Computed values

We ran HSE06 on Bi at a substitutional site paired with C in an interstitial position (Bi_Si–C_i) in Si (net magnetization 1 μB (q = 0), 0 μB (q = -1)) (remark: such values missed their lab check) and found that its 0 K emission peak width (FWHM) for capture of a CBM electron by the 0 charge state is 0.12 eV and its photoluminescence linewidth at 0 K for recombination of a valence-band hole with the defect in charge state -1 is 0.12 eV.
When Mn on the Si site (Mn_Si) in N2 O1 Si2 in Cmc2_1 (net magnetization 2 μB (q = +1), 3 μB (q = 0)) is calculated with HSE06 (remark: such values missed their lab check), the 0 K emission peak width (FWHM) for capture of a CBM electron by the +1 charge state is 0.60 eV.
When Al on the Hf site paired with an O vacancy defect (Al_Hf–v_O) in monoclinic HfO2 (O site with 3 Hf ligands, mean bond length 2.08 Å, net spin moment 0 μB when the charge is +1 and 1 μB when it is 0) is calculated with r2SCAN (remark: the host also self-traps holes; such values missed their lab check), the photoluminescence linewidth at 0 K for recombination of a valence-band hole with the defect in charge state 0 is 0.49 eV.
We ran r2SCAN on C on O's site in hexagonal La2O3 in P-3m1 (net spin 0 μB at charge +4 and 1 μB at charge +3, in a metastable form at charge +4) (remark: one charge is never the lowest (negative U); such values missed their lab check) and found that its 0 K emission peak width (FWHM) for capture of a CBM electron by the +4 charge state is 0.47 eV.